First-principles data

According to HSE06+SOC, negative charge carriers (e⁻) in ZnAu₂(CN)₈·8H₂O in P-1, #2 has a thermopower at 600 K for a doping level of 1e+18 cm⁻³ of -711 μV/K, a thermopower at 600 K for a doping level of 1e+19 cm⁻³ of -512 μV/K, a thermopower at 600 K for a doping level of 1e+20 cm⁻³ of -313 μV/K and a thermopower at 600 K for a doping level of 1e+21 cm⁻³ of -106 μV/K. At the r2SCAN+SOC level, hole-type charge carriers in SrGa₂Sb₂O₇ in R32, #155 shows a thermopower at 600 K for a doping level of 1e+18 cm⁻³ of 786 μV/K, a thermopower at 600 K for a doping level of 1e+19 cm⁻³ of 588 μV/K, a thermopower at 600 K for a doping level of 1e+20 cm⁻³ of 391 μV/K and a thermopower at 600 K for a doping level of 1e+21 cm⁻³ of 203 μV/K. According to HSE06+SOC, hole-type charge carriers in HP-bismuth oxide in P31c, #159 has a thermopower at 600 K for a doping level of 1e+18 cm⁻³ of 722 μV/K, a thermopower at 600 K for a doping level of 1e+19 cm⁻³ of 524 μV/K, a thermopower at 600 K for a doping level of 1e+20 cm⁻³ of 328 μV/K and a thermopower at 600 K for a doping level of 1e+21 cm⁻³ of 142 μV/K. According to r2SCAN+SOC, holes in Zn4B6O12Se in I-43m has a thermopower at 600 K for a doping level of 1e+18 cm⁻³ of 835 μV/K, a thermopower at 600 K for a doping level of 1e+19 cm⁻³ of 636 μV/K, a thermopower at 600 K for a doping level of 1e+20 cm⁻³ of 438 μV/K and a thermopower at 600 K for a doping level of 1e+21 cm⁻³ of 244 μV/K.